Calculated properties

Q: What does GGA-PBEsol give for Mg₂Cd₂ZnS₅ (space group Imm2, no. 44)?
A: The formation enthalpy is -0.98 eV/atom.

Q: What does DFT-LDA give for CdSnSCl2 (space group Cmcm) (remark: doubtful: it includes the strain energy of another functional's geometry)?
A: The formation enthalpy is -0.98 eV/atom.

Task: estimate the r²SCAN+rVV10 result for VHf₂SeS₅ (space group Cm, no. 8).
Answer: formation enthalpy -1.52 eV/atom

Q: What does TM give for Bi2SO6 (space group C2/c) (remark: doubtful: it includes the strain energy of another functional's geometry)?
A: The formation enthalpy is -1.51 eV/atom.

Task: estimate the MACE-MPA-0 (machine-learned potential) result for Ti₄FeZn (space group P4/mmm, no. 123).
Answer: formation enthalpy -0.20 eV/atom

Q: What does rSCAN give for Cd₂SiGePAs₃ (space group P1, no. 1)?
A: The formation enthalpy is -0.18 eV/atom.

Q: What does GGA-PBEsol give for Nb₅AlSn₂ (space group I4/mcm, no. 140)?
A: The formation enthalpy is -0.27 eV/atom.

Q: What does SevenNet-l3i5 (machine-learned potential) give for Hg₃Mg₂S₄Se (space group Imm2, no. 44)?
A: The formation enthalpy is -0.51 eV/atom.

Task: estimate the HSE06 hybrid DFT result for Cs₃AuGe₄ (space group Pmmn, no. 59).
Answer: formation enthalpy -0.27 eV/atom

Q: What does DFT-LDA give for LaY₃S₆ (space group P2₁/m, no. 11) (remark: doubtful: it includes the strain energy of another functional's geometry)?
A: The formation enthalpy is -2.30 eV/atom.

Task: estimate the r²SCAN+D3(BJ)-ATM result for TiCu₂ (space group P6/mmm, no. 191).
Answer: formation enthalpy -0.12 eV/atom

Task: estimate the HSE06+D3(BJ) result for Ti₂PSe₂ (space group R-3m, no. 166) (remark: doubtful: it includes the strain energy of another functional's geometry).
Answer: formation enthalpy -1.29 eV/atom

Task: estimate the r2SCAN meta-GGA result for AgNi₃In (space group C2/m, no. 12) (remark: doubtful: it includes the strain energy of another functional's geometry).
Answer: formation enthalpy 0.10 eV/atom

Q: What does GGA-PBEsol give for Pd3Tl2S2 (space group R-3m)?
A: The formation enthalpy is -0.39 eV/atom.

Q: What does r2SCAN meta-GGA give for MgZn4O5 (space group R3m)?
A: The formation enthalpy is -1.90 eV/atom.

Task: estimate the GGA-PBEsol result for Ca₂Mg₂Ag₃Au₅In₄ (space group Cm, no. 8).
Answer: formation enthalpy -0.42 eV/atom

Q: What does r2SCAN meta-GGA give for Bi₂OS₂ (space group Cmc2₁, no. 36)?
A: The formation enthalpy is -0.72 eV/atom.

Task: estimate the HSE06 hybrid DFT result for CaLa₂Zn (space group P4mm, no. 99) (remark: doubtful: it includes the strain energy of another functional's geometry).
Answer: formation enthalpy -0.10 eV/atom

Task: estimate the HSE06 hybrid DFT result for Ag2InGaTe4 (space group I-42m).
Answer: formation enthalpy -0.39 eV/atom

Q: What does DFT-LDA give for AgCu₅ (space group P4/mmm, no. 123) (remark: doubtful: it includes the strain energy of another functional's geometry)?
A: The formation enthalpy is 0.08 eV/atom.

Q: What does vdW-DF give for Ta₂Pd₄AgHg₂ (space group C2/m, no. 12) (remark: doubtful: it includes the strain energy of another functional's geometry)?
A: The formation enthalpy is -0.04 eV/atom.

Task: estimate the r2SCAN meta-GGA result for Sc2C3N6 (space group R32).
Answer: formation enthalpy -0.87 eV/atom

Q: What does GGA-PBEsol give for VCr2Mn3 (space group P4/mmm)?
A: The formation enthalpy is -0.08 eV/atom.

Q: What does MS0 give for Cs₂CuAuCl₆ (space group I4/mmm, no. 139) (remark: doubtful: it includes the strain energy of another functional's geometry)?
A: The formation enthalpy is -1.22 eV/atom.